Simulation summary

Calculations on the reaction Si-O + HF → Si-F + H-O of one molecule with one Si-O bond in non-crystalline SiO2 (arithmetic mean across 3 typical bonds) with rev-vdW-DF2 on r²SCAN+rVV10 geometries (remark: barely checked against measurements; a learned potential made the glass; probably about 0.2 eV too low, to judge by coupled cluster on molecules) yield an energy of the activated complex relative to the free gas and the bare glass of 0.91 eV and an activation energy relative to the molecule's lowest-energy state next to the bond of 1.25 eV.

Calculations on trimethylaluminium adsorbed on a full inhibitor layer of bis(dimethylamino)dimethylsilane (bound by SiMe2(NMe2)2 + H* → SiC4H12N* + C2H7N; 1.8 per nm²) on amorphous Al2O3 film surface with an areal OH density of 7.2/nm² (cell footprint 1.11 nm²) with transition-state theory on ωB97M-V//r²SCAN+rVV10 (remark: not checked against measurements; one patch of a glass that a learned potential made; the slab has a lower form; with estimated vibrations) yield an Arrhenius desorption activation energy of the intact molecule at 250 °C of 1.64 eV, a lg(k_des/s⁻¹), molecular desorption, T = 150 °C of 0.3, a lg(k_des/s⁻¹), molecular desorption, T = 250 °C of 4.0 and a lg(k_des/s⁻¹), molecular desorption, T = 350 °C of 6.6.